At the DFT (PBEsol) level, Sc4InAl (#187) (sheared by +4.5% between the [0001] and [1-100] axes) shows a DOS near EF (about ±0.2 eV) of 1.368 states/eV per atom, an energy relative to the unstrained structure of 6.444 meV per atom and a tangential stress of 2.127 GPa.
According to DFT-LDA, TiAuB (#63) has a DOS near EF (about ±0.2 eV) of 0.357 states/eV per atom.
According to DFT-LDA, TiNbV4 (#216) (keeping the TiNbCr4 lattice) has a DOS near EF (about ±0.2 eV) of 1.490 states/eV per atom.
According to HSEsol, RuNi (#129) has a DOS near EF (about ±0.2 eV) of 0.975 states/eV per atom and a mean Fermi velocity ⟨vF⟩ of 4.898 10⁵ m/s.
At the HISS+SOC level, Ba3Al2Zn (#123) shows a DOS near EF (about ±0.2 eV) of 0.644 states/eV per atom.
At the DFT (PBEsol) level, VAu3 (#221) shows a DOS near EF (about ±0.2 eV) of 0.902 states/eV per atom, a mean Fermi velocity ⟨vF⟩ of 2.869 10⁵ m/s, a spin polarisation near the Fermi level of 41.60 %, an arithmetic mean of the Voigt and Reuss shear moduli of 23.80 GPa, a Hill Young's modulus EH of 68.05 GPa and an elastic constant C11 of 175.4 GPa.
At the DFT (PBEsol) level, MnPt5 (#65) ((010) plane strained biaxially by +2%, remaining dimensions unchanged) shows a DOS near EF (about ±0.2 eV) of 1.077 states/eV per atom, a spin polarisation near the Fermi level of 21.32 %, a max. atomic spin moment ms of 3.823 μ_B and a mean in-plane stress (negative in compression) of 10.02 GPa.
According to DFT (PBEsol), Ta4GaC2P (#187) has a DOS near EF (about ±0.2 eV) of 0.325 states/eV per atom, an arithmetic mean of the Voigt and Reuss shear moduli of 132.6 GPa, a Hill Young's modulus EH of 332.6 GPa, an elastic constant C11 of 371.5 GPa, an elastic constant C12 of 109.8 GPa and an elastic constant C13 of 184.1 GPa.
At the hybrid DFT (HSE06) level, In2Au4AsBi (#139) (remark: doubtful: it relaxed to a cell whose proportions differ from the given one's by over 8%) shows a DOS near EF (about ±0.2 eV) of 0.306 states/eV per atom.
According to SCAN, CoPdNi2In (#156) has a DOS near EF (about ±0.2 eV) of 0.714 states/eV per atom, a spin polarisation near the Fermi level of -51.26 % and a max. atomic spin moment ms of 2.043 μ_B.
According to HISS, RuCu3 (#47) (keeping the RuIr3 lattice) has a DOS near EF (about ±0.2 eV) of 0.464 states/eV per atom and a mean Fermi velocity ⟨vF⟩ of 5.272 10⁵ m/s.
According to hybrid DFT (HSE06), Y2C electride has a DOS near EF (about ±0.2 eV) of 0.590 states/eV per atom and a mean Fermi velocity ⟨vF⟩ of 2.274 10⁵ m/s.
According to LAK, LaMnFeSi2 (#119) has a DOS near EF (about ±0.2 eV) of 0.602 states/eV per atom, a spin polarisation near the Fermi level of -47.70 % and a max. atomic spin moment ms of 3.665 μ_B.
At the rev-vdW-DF2 level, δ-AuSn (#194) (+1% [0001] uniaxial strain, lateral dimensions fixed) shows a DOS near EF (about ±0.2 eV) of 0.343 states/eV per atom, a mean Fermi velocity ⟨vF⟩ of 11.44 10⁵ m/s, an energy relative to the unstrained structure of 1.167 meV per atom and a uniaxial stress (tension positive) of 1.340 GPa.
At the M06-SX level, W2S (#129) (keeping the Nb2S lattice) shows a DOS near EF (about ±0.2 eV) of 0.474 states/eV per atom.
At the DFT (r2SCAN) level, Zr6MoW3 (#38) shows a DOS near EF (about ±0.2 eV) of 1.373 states/eV per atom.
At the DFT (r2SCAN) level, Mo3Ni2 (#12) shows a DOS near EF (about ±0.2 eV) of 0.505 states/eV per atom.
At the DFT-LDA level, TaWCr2 (#225) shows a DOS near EF (about ±0.2 eV) of 0.590 states/eV per atom, a mean Fermi velocity ⟨vF⟩ of 5.351 10⁵ m/s, an arithmetic mean of the Voigt and Reuss shear moduli of 113.5 GPa, a Hill Young's modulus EH of 300.7 GPa, an elastic constant C11 of 509.3 GPa and an elastic constant C12 of 173.3 GPa.
At the optB88-vdW level, La2RuGe (#38) shows a DOS near EF (about ±0.2 eV) of 0.738 states/eV per atom and a mean Fermi velocity ⟨vF⟩ of 3.170 10⁵ m/s.
According to hybrid DFT (HSE06), CuAl (#221) ((001) plane strained biaxially by +2.4%, remaining dimensions unchanged) has a DOS near EF (about ±0.2 eV) of 0.308 states/eV per atom, a mean Fermi velocity ⟨vF⟩ of 9.175 10⁵ m/s and a mean in-plane stress (negative in compression) of 4.514 GPa.
At the HSE12 level, In2Ga2N3Sb (R3m) (at 8 GPa) shows a DOS near EF (about ±0.2 eV) of 0.069 states/eV per atom.
At the DFT-LDA level, TaW2Si6 (C222) shows a DOS near EF (about ±0.2 eV) of 0.250 states/eV per atom.
At the PBEsol+SOC level, L12 Pt3Ge (#221) shows a DOS near EF (about ±0.2 eV) of 0.394 states/eV per atom.
At the DFT (PBEsol) level, V2PdC (#160) shows a DOS near EF (about ±0.2 eV) of 0.846 states/eV per atom, a mean Fermi velocity ⟨vF⟩ of 2.552 10⁵ m/s, an arithmetic mean of the Voigt and Reuss shear moduli of 97.38 GPa, a Hill Young's modulus EH of 255.8 GPa, an elastic constant C11 of 373.5 GPa and an elastic constant C12 of 151.8 GPa.